Task: estimate the r2SCAN meta-GGA result for platinum diffusing interstitially in tantalum nitride (TaN) [P-62m] (remark: not checked against measurements).
Answer: activation energy for migration in the [001] direction 3.23 eV, upper-bound activation energy for migration in three dimensions 4.06 eV, ΔE (true interstitial − most stable form, on a host atom's site) 1.82 eV and E_m for the direct interstitial mechanism, solute never residing on a host site 2.04 eV